Simulation summary

With DFT (r2SCAN), we obtain for MoGe2 (P6222) (+1.5% (0001) biaxial strain) a theoretical VBM–CBM gap of 0.0 eV. Experimentally, unstrained MoGe2 (phase not stated) has a band gap of 0 eV (metallic, no gap). With MACE-MPA-0 (machine-learned potential), we obtain for MgCd3Hf4N8 (C2) a formation energy per atom of -0.9 eV atom⁻¹. Calculations on C14H16Cl2N2O6 (P-1) with r2SCAN+D3(BJ) yield a maximum distance from C to its first-shell neighbors of 1.515 Å. Calculations on GeH3Cl (Cmc21) with rVV10 yield a theoretical lowest direct bandgap of 4.334 eV.